r²SCAN predicts that tetragonal CsN₃ has an average on-site IFC (Cs) of 29 N/m and an average on-site IFC (N) of 662 N/m.

r²SCAN predicts that rhombohedral AuRhF₆ [R-3, no. 148] has an average on-site IFC (Au) of 261 N/m, an average on-site IFC (Rh) of 606 N/m and an average on-site IFC (F) of 126 N/m.

r²SCAN gives cubic Ca₂OsH₆ [Fm-3m, no. 225] an average on-site IFC (Ca) of 93 N/m, an average on-site IFC (Os) of 531 N/m and an average on-site IFC (H) of 89 N/m.

r²SCAN gives OsPS [P21/c] an average on-site IFC (Os) of 408 N/m, an average on-site IFC (P) of 254 N/m and an average on-site IFC (S) of 279 N/m.

r²SCAN+U predicts that Ta2MoO6 [P-31m] has an average on-site IFC (Ta) of 431 N/m, an average on-site IFC (Mo) of 294 N/m and an average on-site IFC (O) of 218 N/m.

r²SCAN gives monoclinic NaC₂O₃N₂H₃ [P2₁/m, no. 11] an average on-site IFC (Na) of 49 N/m, an average on-site IFC (C) of 829 N/m, an average on-site IFC (O) of 371 N/m, an average on-site IFC (N) of 715 N/m and an average on-site IFC (H) of 237 N/m.

r²SCAN+rVV10 gives monoclinic Sb₂Se₃ [P2₁/c, no. 14] an average on-site IFC (Sb) of 120 N/m and an average on-site IFC (Se) of 93 N/m.

r²SCAN predicts that hexagonal ordered ZrSb₀.₅P₀.₅ [P6₃/mmc, no. 194] has an average on-site IFC (Zr) of 168 N/m, an average on-site IFC (Sb) of 146 N/m and an average on-site IFC (P) of 213 N/m.

r²SCAN predicts that tetragonal NaLiS [P4/nmm, no. 129] has an average on-site IFC (Na) of 35 N/m, an average on-site IFC (Li) of 58 N/m and an average on-site IFC (S) of 83 N/m.

r²SCAN+rVV10 gives tetragonal ordered SrSe₀.₈S₀.₂ [I4/mmm, no. 139] an average on-site IFC (Sr) of 79 N/m, an average on-site IFC (Se) of 79 N/m and an average on-site IFC (S) of 66 N/m.

r²SCAN predicts that monoclinic ordered In₀.₅Ga₁.₅O₃ [Cm, no. 8] has an average on-site IFC (In) of 283 N/m, an average on-site IFC (Ga) of 322 N/m and an average on-site IFC (O) of 240 N/m.

r²SCAN gives orthorhombic La₄Ga₆O₁₅ [Ima2, no. 46] an average on-site IFC (La) of 181 N/m, an average on-site IFC (Ga) of 358 N/m and an average on-site IFC (O) of 206 N/m.

r²SCAN gives ScCoAl5 [P4/mmm] an average on-site IFC (Sc) of 162 N/m, an average on-site IFC (Co) of 194 N/m and an average on-site IFC (Al) of 127 N/m.

r²SCAN predicts that double perovskite LiLa₂NbO₆ has an average on-site IFC (Li) of 41 N/m, an average on-site IFC (La) of 182 N/m, an average on-site IFC (Nb) of 470 N/m and an average on-site IFC (O) of 166 N/m.

r²SCAN+rVV10 predicts that orthorhombic HfTe₅ [Cmcm, no. 63] has an average on-site IFC (Hf) of 175 N/m and an average on-site IFC (Te) of 91 N/m.

r²SCAN gives SrS4O13 [C2/c] an average on-site IFC (Sr) of 75 N/m, an average on-site IFC (S) of 1252 N/m and an average on-site IFC (O) of 403 N/m.